Computed values

| Compound | Case | Theory | a_iso(¹¹B) [MHz] | b(¹¹B) (A∥ = a + 2b) [MHz] | e²qQ/h for ¹¹B [MHz] | N↑ − N↓ in the atom's Voronoi cell [electrons] |
|---|---|---|---|---|---|---|
| h-BN | Hᵢ–v_N center, at the measured lattice, charge -1, spin 1/2, about Cs symmetry, nucleus: B with 2 N at 1.48 to 1.58 Å and 1 B at 1.86 Å, with the most spin, mean of 2 alike | DD-PBE0 on HSE06 geometries | 15.3 | 20.1 | 2.00 | 0.311 |